Simulation summary

Within r2SCAN meta-GGA, Sn3Ni12Te [P4/mmm] is found to have an electrons per atom (filled shells, Te 5s) of 1.7, a band centre from the Fermi level (filled shells, Te 5s) of -13.69 eV, an electrons per atom (filled shells, Te 5p) of 4.1 and a band centre from the Fermi level (filled shells, Te 5p) of -6.40 eV.
Within r²SCAN+rVV10, HfLiNaTe3 [P21/m] is found to have an electrons per atom (filled shells, Hf 5d) of 2.7, an electrons per atom (filled shells, Te 5s) of 1.8, a band centre from the valence band top (filled shells, Te 5s) of -10.76 eV, an electrons per atom (filled shells, Te 5p) of 4.7 and a band centre from the valence band top (filled shells, Te 5p) of -2.31 eV.
IrRuSrB2 [I-4m2] was studied in r2SCAN meta-GGA, where its electrons per atom (filled shells, Ru 4d) equals 7.4, its band centre from the Fermi level (filled shells, Ru 4d) equals -2.90 eV, its electrons per atom (filled shells, Ir 5d) equals 7.9, its band centre from the Fermi level (filled shells, Ir 5d) equals -3.75 eV, its electrons per atom (filled shells, B 2p) equals 2.4 and its band centre from the Fermi level (filled shells, B 2p) equals -3.97 eV.
Tb7CoI12 [R-3] was studied in r²SCAN+rVV10, where its electrons per atom (filled shells, Tb 5d) equals 2.1, its electrons per atom (filled shells, Co 3d) equals 7.7, its band centre from the valence band top (filled shells, Co 3d) equals -1.73 eV, its electrons per atom (filled shells, I 5p) equals 5.3 and its band centre from the valence band top (filled shells, I 5p) equals -4.22 eV.